a free-standing (110) film of 6 cation layers cut from tetragonal (P42/nmc) Hf0.5Zr0.5O2, indexed on a 3.6 × 3.6 × 5.2 Å cell, Hf and Zr in alternate planes, bare / r2SCAN+rVV10 (remark: not checked against measurements; it may have no barrier to the lower form; only metastable) / σ_surf along the 5.06 Å cell vector (tension-positive convention): 4.14 N/m / in-plane surface stress normal to the 5.06 Å lattice vector (positive = tensile): 6.28 N/m / magnitude of the surface stress fxy (x along the 5.06 Å cell edge): 0.03 N/m